Simulation summary

At the DFT (r2SCAN) level, NaInSnF6 in P312, no. 149 (-0.5% (0001) biaxial strain) shows a calculated smallest direct gap of 3.543 eV.